DFT results

K1 S3 Tl1 (Cmc2$_{1}$, no. 36) / DFT-PBEsol / lowest optical phonon at the zone centre (negative if imaginary) 19.23 cm⁻¹
ordered Mg$_{0.5}$Cd$_{0.5}$PtIn (P-4m2, no. 115) / DFT-PBEsol / lowest optical phonon at the zone centre (negative if imaginary) 72.53 cm⁻¹
Br6 Cd1 Cs1 Ga1 (P312, no. 149) / DFT-PBEsol / lowest optical phonon at the zone centre (negative if imaginary) 32.41 cm⁻¹ / mean electronic relative permittivity 3.318 / long-wavelength refractive index (mean over directions) 1.822 / birefringence (extraordinary less ordinary index) -0.184
ordered Mg$_{0.25}$Cd$_{0.5}$Zn$_{0.25}$S (R3m, no. 160) / DFT-r2SCAN / lowest optical phonon at the zone centre (negative if imaginary) 35.46 cm⁻¹
ordered HgS$_{0.4}$Se$_{0.4}$Te$_{0.2}$ (R3m, no. 160) / PET-MAD-S 1.6 (machine-learned potential) / lowest optical phonon at the zone centre (negative if imaginary) 16.65 cm⁻¹
Ca2 Ga1 Sn1 (P4/mmm, no. 123) / PET-OMat-S (machine-learned potential) / lowest optical phonon at the zone centre (negative if imaginary) 19.66 cm⁻¹
Cd1 Hg1 Mg1 S3 (Imm2, no. 44) / PET-MAD-S 1.6 (machine-learned potential) / lowest optical phonon at the zone centre (negative if imaginary) 32.82 cm⁻¹ / mean lattice thermal conductivity at 300 K 1.996 W/(m K) / mean lattice thermal conductivity at 300 K with a single isotope of each element 2.051 W/(m K)
TiMg (P4/nmm) / PET-MAD-S 1.6 (machine-learned potential) / lowest optical phonon at the zone centre (negative if imaginary) 131.9 cm⁻¹
Cu1 Ga1 Mn1 (P6$_{3}$/mmc, no. 194), +2.4% biaxial strain in the (11-20) plane / SevenNet-l3i5 (machine-learned potential) / lowest optical phonon at the zone centre (negative if imaginary) 48.72 cm⁻¹
CO (P213) / rev-vdW-DF2 / lowest optical phonon at the zone centre (negative if imaginary) -27.84 cm⁻¹
ordered SrZn$_{0.5}$Cd$_{1.5}$SnSi (C2, no. 5), on the lattice of Sr2ZnCd3Ge2Si2 / PET-OMat-S (machine-learned potential) / lowest optical phonon at the zone centre (negative if imaginary) -53.37 cm⁻¹
Au5 Mn1 (Cmmm, no. 65) / DFT-PBEsol / lowest optical phonon at the zone centre (negative if imaginary) 62.32 cm⁻¹
SrMoF6 (I4/m), +2% uniaxial strain along [110], other dimensions held / DFT-r2SCAN (remark: doubtful: the run may have ended in a false, metastable or unconverged electronic or spin state) / lowest optical phonon at the zone centre (negative if imaginary) -1739 cm⁻¹
Mg1 Sr1 Zn2 (R-3m, no. 166) / DFT-HSE06 / lowest optical phonon at the zone centre (negative if imaginary) 73.48 cm⁻¹
ordered LiMg$_{0.5}$Zn$_{0.5}$As (P-4m2, no. 115) / DFT-HSE06 / lowest optical phonon at the zone centre (negative if imaginary) 105.5 cm⁻¹
ordered ZnS$_{0.25}$Se$_{0.5}$Te$_{0.25}$ (R3m, no. 160) / DFT-r2SCAN / lowest optical phonon at the zone centre (negative if imaginary) 40.19 cm⁻¹